compound & space group & functional & result \\
\hline
CsFeCr2O8 & P-3, no. 147 & r2SCAN+U & cell volume per atom 16.7 Å³/atom \\
Na2CeYO4 & P2/m & r2SCAN+U & enthalpy of formation -3.03 eV/atom \\
Fe2Pd2Pt & Immm, no. 71 & r²SCAN & g(E_F) 0.62 per eV per atom \\
Ag4Mn3Te8 & R-3m, no. 166 & r2SCAN+rVV10 & DOS(E_F) (with SOC) 0.47 per eV per atom \\
Li6NpO6 & R-3m, no. 166 & r²SCAN & cell volume per atom 11.3 Å³/atom \\
SrAg2Au & Cmcm, no. 63 & r²SCAN & ε_2^inter(0.5 eV) 42; ε_2^inter(0.75 eV) 53; ε_2^inter(1 eV) 32; ε_2^inter(1.25 eV) 25; ε_2^inter(1.5 eV) 23; ε_2^inter(2 eV) 13 \\
Pb2WF8 & P-1, no. 2 & r2SCAN+U+rVV10 & mean Bader basin volume V_Bader of Pb 20.8 Å^3; mean Bader basin volume V_Bader of W 11.1 Å^3; mean Bader basin volume V_Bader of F 13.0 Å^3 \\
Cr4ZnGeN2 & P-6m2, no. 187 & r²SCAN & cell volume per atom 11.7 Å³/atom \\
Ni2IrZn6 & P-3m1, no. 164 & r²SCAN & DOS(E_F) (with SOC) 0.45 per eV per atom; cohesive energy including spin-orbit coupling 2.86 eV/atom \\
YZrAu6 & Pmm2, no. 25 & r²SCAN & ρλ product along the least favorable axis 23.1 ×10⁻¹⁶ Ω m² \\
Sr3Ca3As4P2 & P-62m, no. 189 & r2SCAN+rVV10 & magnitude of the Ca quadrupole coupling constant 1.14 MHz; highest NQR transition frequency for Ca 0.245 MHz; principal EFG component V_zz at the As site 30.4 ×10²¹ V/m²; EFG asymmetry parameter η at the As site 0.00; magnitude of the As quadrupole coupling constant 229 MHz; highest NQR transition frequency for As 114 MHz \\
Sr2DyCu2GaO7 & Ima2 & r²SCAN & modulus of rigidity 64.6 GPa; modulus of elasticity 166 GPa; lateral contraction ratio ν 0.28; density 6.41 g/cm³; modulus of hydrostatic compression 125 GPa; Ranganathan–Ostoja-Starzewski anisotropy index 0.24 \\
KRuIO6 & P312, no. 149 & r²SCAN & principal EFG component V_zz at the K site -1.87 ×10²¹ V/m²; EFG asymmetry parameter η at the K site 0.00; magnitude of the K quadrupole coupling constant 2.73 MHz; highest NQR transition frequency for K 1.36 MHz; principal EFG component V_zz at the Ru site -14.7 ×10²¹ V/m²; EFG asymmetry parameter η at the Ru site 0.00 \\
Zr5FeAu2 & Pbam & r²SCAN & computed band gap including spin-orbit coupling 0.00 eV \\
Au4InSn2Bi & I4/mmm, no. 139 & r²SCAN & L* 93; CIELAB a* 1; yellowness (b*) -1; chroma (C*_ab) 2 \\
PtAgAu2 & P4/mmm, no. 123 & r²SCAN & minimum silver–gold bond distance d_min 2.85 Å; minimum platinum–gold bond distance d_min 2.85 Å \\
TiCo2 & P6_3/mmc, no. 194 & r²SCAN & g(E_F) 1.09 per eV per atom \\
KCrVBr6 & P-31c, no. 163 & r2SCAN+U+rVV10 & electron density-of-states effective mass 9.4 m₀; N_c at 300 K 7.2e+20 cm^-3; gap to the next-higher conduction band in the same spin channel 0.00 eV; energy separation to the opposite-spin conduction band minimum 1.64 eV; hole mass 33 m₀; m*_DOS,h 15 m₀ \\
NiCrAsO6 & P4_2nm, no. 102 & r2SCAN+U & magnetic moment on the nickel atom 1.37 Bohr magnetons; magnetic moment on the chromium atom 1.64 Bohr magnetons \\
DyNi2Si2 & I4/mmm, no. 139 & r²SCAN & modulus of rigidity 78.2 GPa; modulus of elasticity 200 GPa; lateral contraction ratio ν 0.28; density 7.59 g/cm³; modulus of hydrostatic compression 148 GPa; Ranganathan–Ostoja-Starzewski anisotropy index 0.18 \\
CeAcVN4 & Cmcm, no. 63 & r²SCAN & optical reflectivity R at 450 nm 39 %; optical reflectivity R at 550 nm 37 %; optical reflectivity R at 633 nm 39 %; optical reflectivity R at 650 nm 39 % \\
Pd5Ga2 & Pnma & r²SCAN & mean interband ε″ (800–2500 nm) 51 \\
SrBe2H6 & C2/m, no. 12 & r²SCAN & principal EFG component V_zz at the Sr site -4.99 ×10²¹ V/m²; EFG asymmetry parameter η at the Sr site 0.71; magnitude of the Sr quadrupole coupling constant 36.8 MHz; highest NQR transition frequency for Sr 5.88 MHz; principal EFG component V_zz at the Be site 0.67 ×10²¹ V/m²; EFG asymmetry parameter η at the Be site 0.85 \\
MgZr2TiC & P4/mmm & r²SCAN & principal EFG component V_zz at the C site -0.31 ×10²¹ V/m²; EFG asymmetry parameter η at the C site 0.00 \\